First-principles data

When ZnMnO$_3$ [R-3, no. 148] is calculated with HSE, the magnetic moment is 0.60 Bohr magnetons per atom. We ran rev-vdW-DF2 on Ga$_2$Al$_2$As$_3$Sb [C2, no. 5] and found that its effective mass of electrons is 0.05 m0. When Ba2NiZnAs2 [P-6m2] is calculated with GGA-PBEsol (remark: doubtful), the Drude ħω_p (c-axis component) is 1.483 eV. We ran vdW-DF2 on ordered Pd$_5$Zn$_{0.5}$Hg$_{0.5}$ [C2/m, no. 12] and found that its formation energy from the elements is -0.10 eV per atom. We ran sX-LDA on In2AlGaSe4 [P1] and found that its computed band-gap energy is 0.50 eV. We ran MS2 on TiNb$_2$Fe$_2$Pd [I4mm, no. 107] (remark: doubtful: it includes the strain energy of another functional's geometry) and found that its formation energy from the elements is -0.26 eV per atom. When Nb$_4$VCrMn$_6$ [I4/mmm, no. 139] is calculated with MACE-MPA-0 (machine-learned potential), the G$_H$ is 64.38 GPa, the Hill Young's modulus E$_H$ is 175.7 GPa, the Γ-point frequency of the computational cell's topmost phonon branch is 291.4 cm-1, the ΔH$_{mix}$ relative to Nb$_2$VMn$_3$ (P4/mmm) and Nb$_2$CrMn$_3$ (P4/mmm) is 5.395 meV atom⁻¹, the isotropic Poisson ratio (VRH) is 0.364 and the polycrystalline longitudinal sound velocity is 6.081 km/s. We ran MS2 on Al$_2$CS [P-4m2, no. 115] and found that its effective mass of electrons is 0.27 m0. When Na$_2$GaF$_5$ [P4/mmm, no. 123] is calculated with HISS, the lowest q = 0 optical phonon frequency ν$_{opt}$ (minus sign if imaginary) is -120.7 cm-1. We ran HSE03 on Co$_2$NiAl [P4/mmm, no. 123] ([110] axis strained uniaxially by -2%) and found that its magnetic moment is 0.85 Bohr magnetons per atom. We ran GGA-PBEsol on Sr2MnZnO2Se2 [Cm] (on the lattice of Sr2MnZnO2S2) and found that its Γ-point frequency of the computational cell's topmost phonon branch is 638.2 cm-1 and its largest local magnetic moment (spin contribution) is 3.453 μ_B. When NaPbSb [P6$_3$mc, no. 186] is calculated with PET-MAD-S 1.6+D3(BJ) (machine-learned potential), the lowest q = 0 optical phonon frequency ν$_{opt}$ (minus sign if imaginary) is 35.90 cm-1.